DFT results

## LiCa2AgCl6 [R3], +2% biaxial strain in the (0001) plane, other dimensions held
rSCAN results
CBM effective mass: 0.53 m0

## YAgS2 [C2/m]
GGA-PBEsol results
remark: doubtful
CBM effective mass: 0.81 m0

## Zn2OS [I-42d]
r²SCAN results
CBM effective mass: 0.18 m0

## Ba3MgTa2O9 [P-3m1], at 3 GPa
HISS results
CBM effective mass: 0.65 m0

## 2H-gallium arsenide, shear strain of +1.8% between the [0001] and [1-100] directions
r²SCAN results
CBM effective mass: 0.05 m0
measured: unstrained GaAs (phase not stated): electron mass = 0.067 m_e (isotropic)

## ZnIn4P4Se [R3m]
LDA results
CBM effective mass: 0.05 m0

## RbOsF6 [R-3m]
r²SCAN results
CBM effective mass: 5.27 m0

## tetragonal SrHfO3 [I4/mcm], at 3 GPa
GGA-PBEsol results
CBM effective mass: 0.63 m0